First-principles data

[r²SCAN+rVV10] BiS5Sb2 in P-1, no. 2: heat of formation = -0.30 eV per atom
[r²SCAN+rVV10] MoO5Sn in P21/c, no. 14: heat of formation = -1.99 eV per atom
[PBE0] B2O3 in P32: heat of formation = -2.44 eV per atom; vs measured: B2O3 (phase not stated): formation enthalpy -1271.9 kJ/mol (single crystal, 298.15 K, fluorine combustion calorimetry)
[r2SCAN] CHfZr2 in Cm, no. 8: heat of formation = -0.56 eV per atom
[r2SCAN] HfRuW in I4/mmm, no. 139: heat of formation = -0.39 eV per atom
[r2SCAN] Cu2O5Zr in C2/m, no. 12: heat of formation = -1.62 eV per atom
[r²SCAN+U+rVV10] CoInO5Te in Pc, no. 7: heat of formation = -1.37 eV per atom
[r2SCAN] Ag3AsSn6 in P3, no. 143: heat of formation = 0.05 eV per atom
[r²SCAN+rVV10] Pd2RuSnTe6 in P2/m, no. 10: heat of formation = -0.35 eV per atom
[r²SCAN+rVV10] GeLaO6P in P-1, no. 2: heat of formation = -2.75 eV per atom
[BEEF-vdW] Co4In2Pd2Sc3Sn in Immm, no. 71: heat of formation = -0.44 eV per atom
[r2SCAN] AlCaSn5 in P-3m1, no. 164: heat of formation = -0.21 eV per atom
[r²SCAN+rVV10] As2InRu in Cmmm, no. 65: heat of formation = -0.06 eV per atom
[HSEsol] CsGaSe2-mC16: heat of formation = -1.12 eV per atom
[r2SCAN] CoFe3Ge4 in R3, no. 146: heat of formation = 0.08 eV per atom
[r2SCAN] Fe2LiNbP2 in P4/nmm, no. 129: heat of formation = -0.66 eV per atom
[r²SCAN+rVV10] As3MoNi3 in Amm2, no. 38: heat of formation = -0.27 eV per atom
[r²SCAN+rVV10] CoNi2P2 in R-3m, no. 166: heat of formation = -0.41 eV per atom
[r²SCAN+rVV10] Cr4K4SeTe7 in R3m, no. 160: heat of formation = -0.77 eV per atom
[r²SCAN+rVV10] BiC2CuO6 in Pna21, no. 33: heat of formation = -1.26 eV per atom
[r²SCAN+U] MnO3V in Cmcm, no. 63: heat of formation = -2.33 eV per atom
[r2SCAN] aluminum orthophosphate (AlPO4) in Imma, no. 74: heat of formation = -2.63 eV per atom; vs measured: AlPO4 (hexagonal, P3121): formation enthalpy -1733 kJ/mol (298 K)
[r²SCAN+rVV10] Bi3Co in P-3, no. 147: heat of formation = 0.13 eV per atom
[r2SCAN] Cr6Ga4Pd in P4/mmm, no. 123: heat of formation = -0.15 eV per atom
[r²SCAN+rVV10] BiIn2O6Y in P21/m, no. 11: heat of formation = -2.24 eV per atom
[r2SCAN] NdSbTi5 in P21/m, no. 11: heat of formation = -0.35 eV per atom
[PBEsol] ScNi3H in Pm-3m: heat of formation = -0.43 eV per atom
[r2SCAN] OsSi2Ta3Zr3 in P-62m, no. 189: heat of formation = -0.57 eV per atom
[r²SCAN+rVV10] PtIrBr7 in P21/c, no spin: heat of formation = -0.34 eV per atom
[r²SCAN+rVV10] TbSn3Bi5 in R3m: heat of formation = -0.14 eV per atom
[r2SCAN] MnSbTi6 in Pm-3, no. 200: heat of formation = -0.24 eV per atom
[r2SCAN] BeCW in Pnma, no. 62: heat of formation = 0.21 eV per atom